According to r²SCAN+D3(BJ), an ultrathin sheet of delta-GaSe (2-layer) has a cleavage energy of 0.3 J/m2. At the LDA level, an ultrathin sheet of Bi₂Te₂Se (R3̄m) (3-layer) shows a cleavage energy of 0.4 J/m2. At the PET-OMat-S+D3(BJ) (machine-learned potential) level, an ultrathin sheet of BiSbSeTe₂ (P2/m) (1-layer) shows a cleavage energy of 0.4 J/m2. At the PBE+D3(BJ) level, an ultrathin sheet of alpha-SnO (3-layer) shows a cleavage energy of 0.6 J/m2. According to rVV10, an ultrathin sheet of 2H-WTe₂ (P6₃/mmc) (2-layer) has a cleavage energy of 0.5 J/m2. According to vdW-DF-cx, an ultrathin sheet of MgIn₂Se₄ (R3̄m) (1-layer) has a cleavage energy of 0.3 J/m2. At the PET-OMat-S+D3(BJ) (machine-learned potential) level, a sheet of WSSe (P-3m1) (4 layers) shows a cleavage energy of 0.5 J/m2. At the rev-vdW-DF2 level, an ultrathin sheet of FePTe₃ (C2/m) (1-layer) shows a cleavage energy of 0.4 J/m2.